Calculated properties

tetragonal Na4OBrI [I4mm] was studied in DFT-r2SCAN, where its formation energy per atom equals -1.6 eV/atom.

Within SevenNet-l3i5 (machine-learned potential), hexagonal TiAg2Ga [P63/mmc] is found to have a formation energy per atom of 0.0 eV/atom.

monoclinic Ti2MoGa2 [C2/m] was studied in MS0, where its formation energy per atom equals -0.4 eV/atom.

Within PET-MAD-S 1.6+D3(BJ) (machine-learned potential), rhombohedral RbRhTe2 [R3m] is found to have a formation energy per atom of -0.7 eV/atom.

BiSb3SeTe5 [Pm] was studied in r2SCAN+D3(BJ), where its formation energy per atom equals -0.2 eV/atom.

rhombohedral hafnium(IV) nitride [R-3m] was studied in AM05, where its formation energy per atom equals -1.8 eV/atom.

Within MACE-MPA-0+D3(BJ) (machine-learned potential), rhombohedral BaSrTe2O8 [R-3] is found to have a formation energy per atom of -1.9 eV/atom.

cubic TaAgCu2 [Fm-3m] was studied in DFT-PBEsol, where its formation energy per atom equals 0.2 eV/atom.

Within optB88-vdW, Pb4Se3Te [Pmmm] (remark: doubtful: it includes the strain energy of another functional's geometry) is found to have a formation energy per atom of -0.6 eV/atom.

Pb2CdTeO6 [Fm-3m] was studied in DFT-r2SCAN, where its formation energy per atom equals -1.3 eV/atom.

monoclinic Cu2HgSiSTe3 [Cm] was studied in PET-OMat-S (machine-learned potential), where its formation energy per atom equals -0.2 eV/atom.

tetragonal Mg2Sc3Cu [P4/mmm] was studied in MS-PBEl (remark: doubtful: it includes the strain energy of another functional's geometry), where its formation energy per atom equals -0.1 eV/atom.

orthorhombic LaYO2BrI [Imm2] was studied in SevenNet-l3i5+D3(BJ) (machine-learned potential), where its formation energy per atom equals -3.0 eV/atom.

Within DFT-PBEsol, tetragonal MgSn3 [I4/mmm] is found to have a formation energy per atom of -0.1 eV/atom.

tetragonal AgIn2Sn [P4mm] was studied in DFT-r2SCAN, where its formation energy per atom equals 0.1 eV/atom.

orthorhombic ZnIn2 [Cmmm] was studied in optB88-vdW (remark: doubtful: it includes the strain energy of another functional's geometry), where its formation energy per atom equals 0.1 eV/atom.